Relaxed structures from a DFT study of interstitial Mo in GaAs (F-43m)

They can include metastable forms and reference structures, such as a clean host or a free molecule. Learned potentials proposed many of the starting structures, and made any amorphous part.

A periodic cell (As108Ga108Mo, charge +1, net moment 1 μB), relaxed in HSE06:
217
Lattice="0 0 -17.0037 17.0042 0 0 0 -17.0043 0" pbc="T T T"
Ga 11.333 -16.996 -17.001
Ga 2.831 -14.167 -17
Ga 0.003 -11.306 -16.999
Ga 5.676 -11.34 -17
Ga 2.849 -8.525 -16.981
Ga 11.361 -5.664 -16.995
Ga 0.102 -5.566 -16.979
Ga 8.505 -2.837 -17
Ga 14.147 -2.819 -16.98
Ga 14.018 -8.645 -16.859
As 1.417 -15.587 -15.587
As 7.078 -15.594 -15.584
As 12.753 -15.583 -15.586
As 4.255 -12.755 -15.587
As 9.899 -12.773 -15.579
As 15.592 -12.747 -15.596
As 1.431 -9.929 -15.577
As 7.089 -9.92 -15.586
As 4.261 -7.088 -15.587
As 9.923 -7.082 -15.594
As 15.556 -7.113 -15.64
As 7.085 -4.251 -15.586
As 12.742 -4.236 -15.577
As 4.253 -1.415 -15.584
As 9.916 -1.412 -15.588
As 15.585 -1.408 -15.586
As 12.653 -10.021 -15.485
As 1.458 -4.213 -15.534
Ga 14.168 -16.997 -14.166
Ga 0.003 -14.168 -14.172
Ga 5.667 -14.174 -14.167
Ga 11.333 -14.178 -14.165
Ga 2.848 -11.348 -14.158
Ga 8.495 -11.341 -14.165
Ga 0.004 -8.507 -14.199
Ga 5.676 -8.505 -14.166
Ga 8.505 -5.666 -14.171
Ga 14.162 -5.664 -14.198
Ga 5.67 -2.835 -14.168
Ga 11.324 -2.82 -14.158
Ga 2.834 0.001 -14.169
Ga 8.499 -0.001 -14.167
Ga 14.189 -11.378 -14.128
Ga 11.295 -8.486 -14.128
Ga 2.856 -5.688 -14.148
Ga 16.985 -2.814 -14.149
As 4.249 -15.589 -12.751
As 15.589 -15.583 -12.754
As 1.418 -12.755 -12.751
As 4.255 -9.919 -12.751
As 15.592 -9.91 -12.759
As 1.406 -7.091 -12.761
As 7.089 -7.085 -12.753
As 12.76 -7.081 -12.758
As 15.58 -4.263 -12.761
As 9.917 -4.25 -12.751
As 7.084 -1.418 -12.751
As 12.753 -1.413 -12.751
As 9.916 -15.591 -12.749
As 7.081 -12.757 -12.749
As 12.747 -12.773 -12.734
As 9.899 -9.927 -12.733
As 4.257 -4.25 -12.747
As 1.418 -1.412 -12.747
Ga 0 -17 -11.334
Ga 2.834 -14.172 -11.334
Ga 8.5 -14.173 -11.333
Ga 14.171 -14.182 -11.324
Ga 0.003 -11.334 -11.338
Ga 5.667 -11.339 -11.332
Ga 11.333 -11.341 -11.328
Ga 2.831 -8.506 -11.339
Ga 8.49 -8.503 -11.323
Ga 14.17 -8.503 -11.337
Ga 0 -5.669 -11.338
Ga 5.673 -5.67 -11.334
Ga 11.338 -5.666 -11.338
Ga 2.835 -2.834 -11.334
Ga 8.501 -2.834 -11.334
Ga 14.167 -2.837 -11.339
Ga 5.668 -0.001 -11.335
Ga 11.334 -0.001 -11.332
As 1.416 -15.587 -9.919
As 7.084 -15.589 -9.918
As 12.751 -15.593 -9.913
As 4.249 -12.755 -9.918
As 9.916 -12.757 -9.915
As 15.589 -12.752 -9.923
As 1.417 -9.92 -9.919
As 7.078 -9.922 -9.912
As 12.753 -9.92 -9.923
As 4.251 -7.087 -9.924
As 9.92 -7.084 -9.924
As 15.587 -7.085 -9.923
As 1.416 -4.252 -9.923
As 7.086 -4.251 -9.919
As 12.753 -4.251 -9.919
As 4.251 -1.417 -9.919
As 9.918 -1.418 -9.918
As 15.586 -1.418 -9.924
Ga 2.836 -17.002 -8.504
Ga 0 -14.172 -8.506
Ga 5.668 -14.171 -8.501
Ga 11.334 -14.174 -8.501
Ga 2.834 -11.337 -8.503
Ga 8.499 -11.339 -8.501
Ga 14.168 -11.34 -8.509
Ga 0.001 -8.501 -8.507
Ga 5.667 -8.502 -8.5
Ga 11.333 -8.505 -8.51
Ga 2.839 -5.666 -8.509
Ga 8.502 -5.669 -8.506
Ga 14.172 -5.668 -8.507
Ga 0.003 -2.831 -8.508
Ga 5.671 -2.833 -8.504
Ga 11.336 -2.835 -8.503
Ga 8.502 -0.001 -8.501
Ga 14.172 -0.001 -8.5
As 4.251 -15.587 -7.085
As 9.918 -15.588 -7.084
As 15.586 -15.582 -7.084
As 1.418 -12.759 -7.09
As 7.084 -12.755 -7.084
As 12.753 -12.755 -7.089
As 4.253 -9.922 -7.087
As 9.916 -9.918 -7.09
As 15.585 -9.919 -7.094
As 1.419 -7.083 -7.091
As 7.089 -7.086 -7.085
As 12.752 -7.087 -7.095
As 4.256 -4.251 -7.09
As 15.59 -4.251 -7.09
As 9.914 -4.25 -7.09
As 1.416 -1.412 -7.09
As 7.085 -1.417 -7.085
As 12.751 -1.415 -7.087
Ga 0.003 -16.998 -5.671
Ga 5.671 -17.002 -5.669
Ga 2.835 -14.172 -5.668
Ga 8.501 -14.172 -5.668
Ga 14.167 -14.166 -5.664
Ga 16.985 -11.357 -5.688
Ga 5.67 -11.338 -5.667
Ga 11.324 -11.348 -5.682
Ga 2.849 -8.489 -5.682
Ga 8.505 -8.506 -5.665
Ga 14.147 -8.525 -5.683
Ga 5.675 -5.666 -5.672
Ga 11.316 -5.688 -5.687
Ga 0.025 -5.646 -5.677
Ga 2.85 -2.818 -5.684
Ga 8.501 -2.833 -5.668
Ga 14.185 -2.82 -5.682
Ga 11.336 0.002 -5.667
As 1.416 -15.583 -4.25
As 7.086 -15.587 -4.251
As 12.753 -15.587 -4.251
As 4.257 -12.759 -4.252
As 9.917 -12.755 -4.252
As 1.458 -9.972 -4.289
As 7.085 -9.92 -4.251
As 12.742 -9.929 -4.266
As 4.257 -7.082 -4.252
As 15.586 -7.089 -4.301
As 7.089 -4.251 -4.251
As 1.432 -4.236 -4.267
As 12.704 -4.213 -4.289
As 4.256 -1.412 -4.251
As 9.914 -1.412 -4.252
As 15.59 -1.412 -4.251
As 15.58 -12.745 -4.239
As 9.926 -7.091 -4.24
Ga 0.102 -8.526 -2.937
Ga 2.843 -5.644 -2.858
Ga 14.143 -5.572 -2.93
Ga 0.025 -2.825 -2.856
Ga 2.839 -16.997 -2.836
Ga 8.502 -17 -2.833
Ga 14.172 -16.999 -2.834
Ga 0 -14.167 -2.833
Ga 5.673 -14.172 -2.832
Ga 11.339 -14.168 -2.836
Ga 2.856 -11.358 -2.814
Ga 8.505 -11.335 -2.836
Ga 14.162 -11.308 -2.837
Ga 5.674 -8.501 -2.834
Ga 11.361 -8.51 -2.838
Ga 8.505 -5.669 -2.833
Ga 5.675 -2.83 -2.836
Ga 11.316 -2.815 -2.814
As 4.25 -15.582 -1.415
As 9.92 -15.583 -1.418
As 15.587 -15.583 -1.417
As 7.089 -12.753 -1.418
As 1.406 -12.745 -1.411
As 12.76 -12.747 -1.421
As 4.261 -9.919 -1.414
As 9.923 -9.912 -1.42
As 15.555 -9.864 -1.389
As 1.465 -7.085 -1.416
As 7.088 -7.085 -1.417
As 12.797 -7.117 -1.385
Mo 15.587 -7.079 -1.423
As 9.926 -4.262 -1.411
As 4.257 -4.25 -1.42
As 15.587 -4.201 -1.413
As 1.419 -1.411 -1.419
As 7.089 -1.417 -1.416
As 12.752 -1.407 -1.415
Ga 0.001 -16.999 -0.001
Ga 8.49 -14.183 0.001
Ga 14.17 -14.169 0.001
Ga 11.295 -11.378 -0.016
Ga 8.503 -8.503 0.001
Ga 5.674 -5.668 -0.001
Ga 2.849 -2.82 -0.013
Ga 5.667 -0.002 0

A periodic cell (As108Ga108Mo, charge +2, net moment 2 μB), relaxed in HSE06:
217
Lattice="0 0 -17.0037 17.0042 0 0 0 -17.0043 0" pbc="T T T"
Ga 11.33 -17.001 -16.999
Ga 16.976 -16.991 -16.973
Ga 14.167 -14.164 -16.999
Ga 5.667 -11.336 -16.997
Ga 2.85 -8.487 -16.988
Ga 8.502 -8.502 -16.997
Ga 5.652 -5.684 -16.988
Ga 14.156 -2.805 -16.972
Ga 16.829 -5.779 -16.892
Ga 2.947 -2.659 -16.891
As 1.417 -15.581 -15.588
As 7.099 -15.575 -15.58
As 12.748 -15.582 -15.588
As 4.252 -12.755 -15.586
As 9.919 -12.753 -15.585
As 15.588 -12.75 -15.587
As 1.42 -9.916 -15.597
As 7.089 -9.923 -15.586
As 12.741 -9.933 -15.58
As 4.267 -7.101 -15.571
As 9.92 -7.087 -15.585
As 1.42 -4.253 -15.647
As 7.082 -4.254 -15.597
As 12.746 -4.252 -15.587
As 9.916 -1.417 -15.587
As 15.568 -1.399 -15.572
As 15.51 -7.178 -15.494
As 4.345 -1.339 -15.493
Ga 8.509 -17.002 -14.165
Ga 14.149 -16.983 -14.15
Ga 5.672 -14.165 -14.166
Ga 11.334 -14.168 -14.166
Ga 17.001 -14.164 -14.166
Ga 2.841 -11.336 -14.171
Ga 8.505 -11.34 -14.166
Ga 14.168 -11.343 -14.166
Ga 5.687 -8.521 -14.151
Ga 11.331 -8.506 -14.166
Ga 2.85 -5.684 -14.185
Ga 8.502 -5.675 -14.17
Ga 11.33 -2.831 -14.165
Ga 16.989 -2.819 -14.19
Ga 2.816 -16.969 -14.133
Ga 0.027 -8.545 -14.127
Ga 14.135 -5.65 -14.133
Ga 5.711 -2.861 -14.127
As 7.088 -12.753 -12.75
As 1.419 -12.75 -12.755
As 9.919 -9.922 -12.751
As 1.42 -7.075 -12.756
As 4.241 -4.254 -12.756
As 9.916 -4.253 -12.755
As 15.597 -4.248 -12.76
As 1.414 -1.427 -12.76
As 4.258 -15.575 -12.739
As 9.921 -15.586 -12.75
As 15.587 -15.582 -12.75
As 12.752 -12.755 -12.75
As 4.252 -9.923 -12.749
As 15.583 -9.935 -12.737
As 7.089 -7.086 -12.749
As 12.741 -7.092 -12.739
As 7.102 -1.412 -12.736
As 12.748 -1.417 -12.75
Ga 5.673 -17.002 -11.329
Ga 2.834 -14.163 -11.33
Ga 8.504 -14.17 -11.334
Ga 14.169 -14.169 -11.331
Ga 0.002 -11.347 -11.326
Ga 5.672 -11.34 -11.333
Ga 11.336 -11.338 -11.334
Ga 2.841 -8.502 -11.336
Ga 8.506 -8.506 -11.333
Ga 14.168 -8.507 -11.329
Ga -0.001 -5.668 -11.334
Ga 5.668 -5.675 -11.336
Ga 11.329 -5.668 -11.33
Ga 2.834 -2.833 -11.334
Ga 8.513 -2.836 -11.325
Ga 14.172 -2.829 -11.338
Ga 11.335 0.002 -11.331
Ga 16.999 -0.001 -11.338
As 1.416 -15.589 -9.923
As 7.088 -15.586 -9.917
As 12.753 -15.587 -9.917
As 4.253 -12.753 -9.919
As 9.92 -12.754 -9.918
As 15.587 -12.758 -9.914
As 1.419 -9.917 -9.923
As 7.088 -9.922 -9.92
As 12.752 -9.922 -9.917
As 4.252 -7.087 -9.918
As 9.919 -7.087 -9.919
As 15.587 -7.085 -9.922
As 1.417 -4.251 -9.922
As 7.083 -4.253 -9.922
As 12.755 -4.25 -9.923
As 4.251 -1.417 -9.922
As 9.924 -1.417 -9.914
As 15.587 -1.417 -9.919
Ga 2.839 -17.001 -8.508
Ga 0.002 -14.17 -8.502
Ga 5.672 -14.168 -8.504
Ga 11.337 -14.171 -8.501
Ga 2.834 -11.342 -8.509
Ga 8.504 -11.338 -8.502
Ga 14.169 -11.342 -8.503
Ga 5.672 -8.506 -8.507
Ga 11.334 -8.506 -8.504
Ga 17.001 -8.507 -8.509
Ga 2.835 -5.669 -8.51
Ga 8.508 -5.668 -8.509
Ga 14.167 -5.673 -8.508
Ga 0.001 -2.835 -8.509
Ga 5.673 -2.831 -8.509
Ga 11.336 -2.836 -8.502
Ga 8.508 0.002 -8.503
Ga 14.17 0 -8.504
As 4.25 -15.582 -7.091
As 9.921 -15.587 -7.085
As 15.585 -15.584 -7.088
As 7.088 -12.755 -7.086
As 12.753 -12.755 -7.085
As 1.416 -12.75 -7.083
As 4.258 -9.933 -7.097
As 9.921 -9.922 -7.086
As 15.587 -9.922 -7.09
As 1.417 -7.085 -7.092
As 7.099 -7.092 -7.097
As 12.748 -7.084 -7.091
As 4.251 -4.252 -7.092
As 9.915 -4.25 -7.083
As 15.59 -4.252 -7.091
As 1.418 -1.42 -7.091
As 7.088 -1.417 -7.09
As 12.75 -1.415 -7.088
Ga 0.021 -16.983 -5.689
Ga 5.688 -16.984 -5.689
Ga 2.839 -14.164 -5.671
Ga 8.508 -14.169 -5.669
Ga 14.17 -14.168 -5.668
Ga 5.672 -11.343 -5.67
Ga 11.335 -11.342 -5.669
Ga 16.999 -11.334 -5.666
Ga 2.816 -8.538 -5.703
Ga 8.509 -8.507 -5.67
Ga 14.149 -8.522 -5.689
Ga 11.33 -5.673 -5.671
Ga 16.975 -5.699 -5.682
Ga 5.705 -5.65 -5.703
Ga 14.149 -2.855 -5.689
Ga 2.866 -2.805 -5.682
Ga 8.5 -2.829 -5.667
Ga 11.334 0 -5.668
As 7.088 -15.582 -4.251
As 12.75 -15.584 -4.253
As 9.924 -12.758 -4.251
As 15.587 -12.753 -4.251
As 4.251 -12.75 -4.251
As 7.101 -9.935 -4.255
As 12.748 -9.922 -4.251
As 4.344 -7.178 -4.328
As 9.916 -7.085 -4.251
As 15.569 -7.1 -4.27
As 1.443 -4.276 -4.278
As 4.266 -1.398 -4.27
As 9.919 -1.417 -4.251
As 15.544 -1.373 -4.295
As 1.418 -15.582 -4.248
As 1.414 -9.912 -4.241
As 12.748 -4.252 -4.248
As 7.078 -4.248 -4.241
Ga 2.945 -5.779 -3.01
Ga 2.865 -16.991 -2.863
Ga 14.156 -5.699 -2.863
Ga 16.926 -2.759 -2.912
Ga 14.149 -16.983 -2.813
Ga 0.001 -14.163 -2.833
Ga 5.673 -14.164 -2.838
Ga 11.336 -14.171 -2.832
Ga 2.834 -11.338 -2.835
Ga 8.512 -11.347 -2.832
Ga 14.172 -11.334 -2.839
Ga 5.711 -8.545 -2.807
Ga 11.33 -8.507 -2.838
Ga 16.989 -8.481 -2.849
Ga 8.504 -5.668 -2.835
Ga 5.647 -2.82 -2.849
Ga 11.329 -2.835 -2.833
Ga 8.5 -0.001 -2.839
As 4.25 -15.581 -1.417
As 9.915 -15.589 -1.418
As 15.591 -15.582 -1.416
As 1.417 -12.751 -1.417
As 7.083 -12.75 -1.415
As 12.755 -12.75 -1.418
As 4.241 -9.916 -1.414
As 9.916 -9.917 -1.415
As 15.597 -9.912 -1.42
As 7.082 -7.075 -1.414
As 12.747 -7.085 -1.417
As 1.419 -7.024 -1.415
As 4.19 -4.253 -1.414
As 9.916 -4.251 -1.417
As 15.561 -4.277 -1.391
Mo 1.406 -4.24 -1.429
As 1.443 -1.394 -1.391
As 7.078 -1.427 -1.42
As 12.748 -1.42 -1.416
Ga 5.705 -16.969 -0.018
Ga 2.835 -14.163 0.001
Ga 8.508 -14.163 0
Ga -0.001 -11.338 0
Ga 11.329 -11.342 0
Ga 14.135 -8.539 -0.018
Ga 11.329 -5.669 0
Ga 8.504 -2.833 0

A periodic cell (As108Ga108Mo, charge +1, net moment 1 μB), relaxed in HSE06:
217
Lattice="0 0 -17.0037 17.0042 0 0 0 -17.0043 0" pbc="T T T"
Ga 16.981 -16.989 -16.98
Ga 14.166 -14.163 -17.001
Ga 5.665 -11.333 -17
Ga 2.837 -8.473 -16.999
Ga 8.51 -8.507 -17.001
Ga 5.682 -5.691 -16.981
Ga 14.195 -2.831 -16.995
Ga 2.935 -2.732 -16.98
Ga 11.339 -0.003 -17.001
Ga 16.853 -5.813 -16.859
As 1.415 -15.578 -15.586
As 7.086 -15.586 -15.584
As 12.75 -15.583 -15.588
As 4.251 -12.754 -15.587
As 9.912 -12.76 -15.584
As 15.587 -12.749 -15.586
As 1.421 -9.914 -15.596
As 7.089 -9.921 -15.587
As 12.733 -9.94 -15.579
As 4.265 -7.095 -15.577
As 9.923 -7.087 -15.586
As 1.385 -4.279 -15.64
As 7.095 -4.254 -15.587
As 12.757 -4.248 -15.594
As 9.919 -1.417 -15.587
As 15.576 -1.402 -15.577
As 15.487 -7.188 -15.485
As 4.291 -1.379 -15.534
Ga 14.158 -16.991 -14.158
Ga 5.668 -14.169 -14.169
Ga 11.332 -14.172 -14.167
Ga 17.002 -14.163 -14.166
Ga 2.837 -11.334 -14.172
Ga 8.501 -11.341 -14.167
Ga 14.167 -11.344 -14.165
Ga 5.681 -8.514 -14.158
Ga 11.329 -8.507 -14.165
Ga 2.837 -5.673 -14.199
Ga 8.51 -5.672 -14.166
Ga 11.338 -2.832 -14.171
Ga 16.995 -2.831 -14.198
Ga 8.504 -0.001 -14.169
Ga 2.815 -16.985 -14.149
Ga 0.019 -8.544 -14.128
Ga 14.129 -5.653 -14.129
Ga 5.69 -2.855 -14.148
As 9.918 -15.589 -12.751
As 15.587 -15.583 -12.751
As 7.083 -12.755 -12.751
As 1.418 -12.749 -12.754
As 4.252 -9.921 -12.751
As 1.421 -7.077 -12.759
As 7.089 -7.085 -12.751
As 4.24 -4.257 -12.761
As 9.923 -4.251 -12.754
As 15.594 -4.248 -12.759
As 1.41 -1.429 -12.761
As 12.751 -1.416 -12.752
As 4.252 -15.583 -12.748
As 12.75 -12.757 -12.75
As 9.915 -9.923 -12.749
As 15.581 -9.939 -12.734
As 12.733 -7.093 -12.733
As 7.091 -1.416 -12.747
Ga 2.834 -14.167 -11.335
Ga 8.502 -14.171 -11.335
Ga 14.168 -14.172 -11.332
Ga 0.001 -11.349 -11.324
Ga 5.668 -11.339 -11.334
Ga 11.334 -11.339 -11.333
Ga 2.837 -8.5 -11.338
Ga 8.501 -8.505 -11.332
Ga 14.167 -8.507 -11.328
Ga -0.001 -5.669 -11.337
Ga 5.665 -5.672 -11.339
Ga 11.324 -5.669 -11.324
Ga 2.833 -2.835 -11.339
Ga 8.507 -2.836 -11.334
Ga 14.172 -2.832 -11.338
Ga 5.669 0 -11.334
Ga 11.334 -0.001 -11.334
Ga 17.001 -0.004 -11.34
As 1.415 -15.588 -9.924
As 7.085 -15.587 -9.919
As 12.751 -15.589 -9.918
As 4.25 -12.754 -9.919
As 9.917 -12.755 -9.918
As 15.585 -12.76 -9.913
As 1.418 -9.919 -9.923
As 7.083 -9.921 -9.918
As 12.75 -9.923 -9.915
As 4.251 -7.086 -9.919
As 9.912 -7.088 -9.913
As 15.586 -7.086 -9.923
As 1.416 -4.252 -9.923
As 7.084 -4.253 -9.924
As 12.753 -4.25 -9.924
As 4.25 -1.418 -9.923
As 9.919 -1.418 -9.919
As 15.587 -1.417 -9.92
Ga 2.836 -17.001 -8.509
Ga 0.001 -14.172 -8.501
Ga 5.67 -14.168 -8.504
Ga 11.336 -14.171 -8.501
Ga 2.834 -11.338 -8.506
Ga 8.502 -11.338 -8.501
Ga 14.168 -11.341 -8.501
Ga 5.668 -8.504 -8.503
Ga 11.332 -8.505 -8.501
Ga 17.002 -8.507 -8.509
Ga 2.835 -5.667 -8.507
Ga 8.5 -5.668 -8.5
Ga 14.166 -5.671 -8.51
Ga 0.001 -2.834 -8.507
Ga 5.673 -2.833 -8.509
Ga 11.335 -2.836 -8.506
Ga 8.505 0.001 -8.504
Ga 14.17 -0.001 -8.504
As 4.25 -15.583 -7.09
As 9.919 -15.587 -7.085
As 15.585 -15.586 -7.087
As 7.085 -12.754 -7.085
As 12.751 -12.755 -7.084
As 1.415 -12.749 -7.084
As 4.252 -9.925 -7.09
As 9.918 -9.921 -7.084
As 15.587 -9.921 -7.089
As 1.415 -7.086 -7.095
As 7.087 -7.089 -7.087
As 12.75 -7.085 -7.09
As 9.923 -4.253 -7.085
As 15.586 -4.254 -7.095
As 4.253 -4.249 -7.091
As 1.42 -1.417 -7.091
As 7.089 -1.418 -7.09
As 12.748 -1.416 -7.09
Ga 0.014 -16.99 -5.682
Ga 5.684 -16.988 -5.684
Ga 2.836 -14.164 -5.671
Ga 8.505 -14.168 -5.669
Ga 14.17 -14.169 -5.667
Ga 5.669 -11.339 -5.668
Ga 11.334 -11.339 -5.668
Ga 17.001 -11.333 -5.665
Ga 2.815 -8.523 -5.688
Ga 8.504 -8.504 -5.667
Ga 14.158 -8.514 -5.682
Ga 5.683 -5.656 -5.682
Ga 11.339 -5.672 -5.665
Ga 16.981 -5.692 -5.683
Ga 14.15 -2.854 -5.688
Ga 2.858 -2.813 -5.677
Ga 8.509 -2.832 -5.672
Ga 11.334 0 -5.669
As 1.42 -15.582 -4.251
As 7.089 -15.583 -4.251
As 12.748 -15.583 -4.252
As 9.919 -12.754 -4.251
As 15.587 -12.753 -4.251
As 4.25 -12.749 -4.25
As 7.091 -9.926 -4.252
As 12.751 -9.921 -4.252
As 4.291 -7.139 -4.29
As 9.919 -7.086 -4.251
As 15.576 -7.095 -4.266
As 1.416 -4.255 -4.301
As 7.09 -4.249 -4.252
As 4.266 -1.402 -4.267
As 9.922 -1.418 -4.251
As 15.538 -1.38 -4.289
As 1.41 -9.911 -4.239
As 12.76 -4.258 -4.24
Ga 2.858 -16.996 -2.856
Ga 2.935 -5.693 -2.937
Ga 5.677 -2.811 -2.858
Ga 16.977 -2.739 -2.93
Ga 8.509 -17.001 -2.836
Ga 14.15 -16.985 -2.814
Ga 0.001 -14.166 -2.834
Ga 5.672 -14.164 -2.836
Ga 11.336 -14.167 -2.833
Ga 2.833 -11.334 -2.833
Ga 8.507 -11.339 -2.833
Ga 14.172 -11.334 -2.837
Ga 5.69 -8.524 -2.814
Ga 11.338 -8.501 -2.836
Ga 16.996 -8.474 -2.838
Ga 8.507 -5.667 -2.834
Ga 14.196 -5.676 -2.838
Ga 11.339 -2.835 -2.834
As 4.252 -15.581 -1.42
As 9.923 -15.588 -1.416
As 15.586 -15.578 -1.415
As 1.416 -12.75 -1.417
As 7.084 -12.749 -1.415
As 12.753 -12.749 -1.418
As 4.239 -9.912 -1.411
As 9.923 -9.919 -1.418
As 15.594 -9.914 -1.421
As 7.094 -7.086 -1.415
As 12.757 -7.078 -1.42
As 1.385 -7.031 -1.389
As 4.299 -4.252 -1.417
As 9.922 -4.251 -1.417
As 15.632 -4.284 -1.384
Mo 1.416 -4.246 -1.423
As 1.416 -1.367 -1.413
As 7.09 -1.416 -1.42
As 12.76 -1.428 -1.411
Ga 5.683 -16.991 -0.013
Ga 2.835 -14.165 -0.001
Ga 8.5 -14.172 -0.001
Ga -0.001 -11.335 0.001
Ga 11.324 -11.349 0.001
Ga 14.129 -8.544 -0.016
Ga 11.337 -5.67 0.001
Ga 8.507 -2.834 -0.001
